Simulation summary

| Compound | Symmetry | Case | Method | Remark | Result |
|---|---|---|---|---|---|
| Ge2NiRuTi2 | Pmn21, orthorhombic | - | PET-OMat-S (machine-learned potential) | without LO-TO splitting | highest optical phonon frequency at Γ 295 1/cm |
| AuBi2Ca | P4/nmm, tetragonal | neutral O at an interstitial site, 32-atom supercell | r2SCAN | - | density of states N(E) averaged over approximately E_F ± 0.4 eV 0.471 states/eV per atom |
| Zr3C2 | R-3m | neutral H interstitial, 35-atom cell, C-rich | PET-OMAD-S (machine-learned potential) | - | formation energy E_f -0.98 eV |
| Fe2InZr2 | P4/mbm, tetragonal | - | PBEsol+DMFT | - | largest persistent d-electron local moment in the paramagnet 0.893 μB; max. d-shell μ_inst 1.928 μB |